Computed values

Q: What does DFT (r2SCAN) give for Mg3IrO6 (R-3) (remark: with spin-orbit coupling)?
A: The energy relative to the most stable decomposition products is 32 meV atom⁻¹.